Calculated properties

| Crystal | Case | Method | Remark | Total electron-impact ionization cross section at 12 eV [Å²] | Total electron-impact ionization cross section at 15 eV [Å²] | Total electron-impact ionization cross section at 20 eV [Å²] | Total electron-impact ionization cross section at 30 eV [Å²] | Total electron-impact ionization cross section at 50 eV [Å²] | Total electron-impact ionization cross section at 70 eV [Å²] |
|---|---|---|---|---|---|---|---|---|---|
| gaseous ZnMe(O2CH) | name: (formato)(methyl)zinc | binary-encounter-Bethe (BEB) theory on Hartree-Fock orbitals with an ωB97M-V threshold | not checked against measurements | 0.169 | 0.803 | 2.59 | 5.61 | 8.55 | 9.53 |
| gaseous InHBr2 | name: dibromohydridoindium | binary-encounter-Bethe (BEB) theory on Hartree-Fock orbitals with an ωB97M-V threshold | not checked against measurements | 0.580 | 2.69 | 5.85 | 9.35 | 11.9 | 12.2 |
| gaseous SO2(OH) | name: hydroxodioxosulfur | binary-encounter-Bethe (BEB) theory on Hartree-Fock orbitals with an ωB97M-V threshold | not checked against measurements | 0.0426 | 0.215 | 1.09 | 3.12 | 5.28 | 6.13 |
| gaseous MoF4(OH) | name: tetrafluoro(hydroxo)molybdenum | binary-encounter-Bethe (BEB) theory on Hartree-Fock orbitals with an ωB97M-V threshold | not checked against measurements; Hartree-Fock's electronic state may differ from DFT's | 0.0584 | 0.159 | 0.770 | 3.38 | 6.38 | 7.77 |
| gaseous GeHMe2Cl | name: chlorodimethylgermane | binary-encounter-Bethe (BEB) theory on Hartree-Fock orbitals with an ωB97M-V threshold | not checked against measurements | 0.245 | 1.49 | 4.50 | 8.72 | 12.0 | 12.5 |
| gaseous CH2(SiH3)2 | name: 1,3-disilapropane | binary-encounter-Bethe (BEB) theory on Hartree-Fock orbitals with an ωB97M-V threshold | not checked against measurements | 0.130 | 1.40 | 4.21 | 8.16 | 10.8 | 11.1 |
| gaseous RhFCl | name: chlorofluororhodium | binary-encounter-Bethe (BEB) theory on Hartree-Fock orbitals with an ωB97M-V threshold | not checked against measurements; Hartree-Fock's electronic state may differ from DFT's | 0.256 | 1.06 | 2.80 | 5.45 | 7.79 | 8.46 |
| gaseous PbOF2 | name: difluorooxolead | binary-encounter-Bethe (BEB) theory on Hartree-Fock orbitals with an ωB97M-V threshold | not checked against measurements; too low, as an outer core shell is left out | 0.0605 | 0.345 | 1.35 | 3.39 | 5.42 | 6.19 |